DFT results

formula & space group & case & functional & result \\
\hline
orthorhombic TiSiGe(110) surface & #22 & 6.3 Å thick layer & PBEsol & mean density of states in a window of roughly ±0.2 eV centred on E$_F$ 0.512 states/eV per atom \\
rhombohedral Sn$_2$SiC & #160 & - & r2SCAN & mean density of states in a window of roughly ±0.2 eV centred on E$_F$ 0.165 states/eV per atom; average v$_F$ 3.932 10⁵ m/s \\
monoclinic CrAsSe$_4$ & #10 & - & rev-vdW-DF2 & mean density of states in a window of roughly ±0.2 eV centred on E$_F$ 0.498 states/eV per atom; DOS spin polarization near E$_F$ 15.69 %; maximum site-projected spin moment 2.289 μB \\
rhombohedral tantalum disulfide (TaS$_2$) & #166 & 2D slab, 2-layer slab & MS2 & mean density of states in a window of roughly ±0.2 eV centred on E$_F$ 0.467 states/eV per atom \\
BiAs & C2/m & (100) surface, 14.4 Å film & PBE & mean density of states in a window of roughly ±0.2 eV centred on E$_F$ 0.158 states/eV per atom \\
monoclinic Pt$_4$Pd(100) surface & #12 & 4.0 Å thick layer & PW91 & mean density of states in a window of roughly ±0.2 eV centred on E$_F$ 1.879 states/eV per atom \\
LiCoAs & P4/nmm & (001) surface, 12.1 Å film & PBEsol & mean density of states in a window of roughly ±0.2 eV centred on E$_F$ 0.789 states/eV per atom \\
Y2C2IBr & Cm & sheet, 2 layers & PBE+D3(BJ) & mean density of states in a window of roughly ±0.2 eV centred on E$_F$ 0.282 states/eV per atom \\